Calculated properties

With LDA, we obtain for a sheet of Hf3S5Te an ionisation energy of 5.3 eV. Calculations on the (11-20) surface plane of CdIn4As4S in R3m (6.5 Å thick layer) with PBE yield an ionisation energy of 5.0 eV. Calculations on the (010) surface plane of orthorhombic ZnSb (3.8 Å thick layer) with WC yield an ionisation energy of 4.6 eV. Calculations on the (100) surface plane of ordered In0.75Ga0.25Te0.5Se0.5 in C2 (4.1 Å thick layer) with PBEsol yield an ionisation energy of 5.2 eV. With PBE+D3(BJ), we obtain for a sheet of PbSnI6 in R3 (2 layers) an ionisation energy of 6.1 eV. With LDA, we obtain for a nanosheet of PbSe in Cmcm (3L) an ionisation energy of 4.6 eV. With WC, we obtain for the (001) surface plane of rocksalt PbTe (16.1 Å thick layer) an ionisation energy of 4.7 eV. Experiment gives PbTe (Fm-3m) an ionisation energy of 5 eV (photoemission threshold). Calculations on the (11-20) surface of Al2NP in P3m1 (3.5 Å film) with HSE06 yield an ionisation energy of 6.4 eV. With PBEsol, we obtain for the (11-20) surface plane of ordered Mg0.5Cd0.5S in P3m1 (8.2 Å thick layer) an ionisation energy of 6.3 eV. Calculations on the (010) surface of In3GaP4 in Cm (10.2 Å film) with HSE06@PBE yield an ionisation energy of 5.7 eV. Calculations on the (11-20) surface plane of YLuO3 in P3m1 (7.2 Å thick layer) with revPBE yield an ionisation energy of 4.0 eV. Calculations on the (0001) surface plane of corundum-type In2O3 (4.9 Å thick layer) with PBE+D3(BJ) yield an ionisation energy of 5.5 eV. As measured, In2O3 (Ia-3) has an ionisation energy of 8.15 eV. With PBEsol+D3, we obtain for a nanosheet of rhombohedral Bi2Se3 (2L) an ionisation energy of 5.6 eV. With LDA, we obtain for the (010) surface plane of brookite (TiO2) (13.8 Å thick layer) an ionisation energy of 8.1 eV. Experiment gives TiO2 (anatase, I41/amd) an ionisation energy of 7.3 eV (valence band maximum relative to vacuum). With PBEsol, we obtain for the (001) surface plane of ordered Ge0.5Si0.5O2 in P21/c (4.7 Å thick layer) an ionisation energy of 8.3 eV. With r²SCAN, we obtain for the (11-20) surface plane of wurtzite ZnS in P63mc (7.7 Å thick layer) an ionisation energy of 6.5 eV. In the lab, ZnS (phase not stated) shows an ionisation energy of 7.6 eV.